Computed values

Ti3Cu3Sb4 in P63/mmc by r2SCAN+rVV10 -> E_form -0.21 eV atom⁻¹
CoAlBO4 in Pnma by r2SCAN+U -> mass per unit volume 4.33 g/cc, energy above the convex hull of competing phases 22 meV/atom